| Compound | Space group | System | Functional | Surface formation energy [J/m²] |
|---|---|---|---|---|
| Al3N2As | Imm2 | (100) surface, 9.9 Å film | PBE | 0.82 |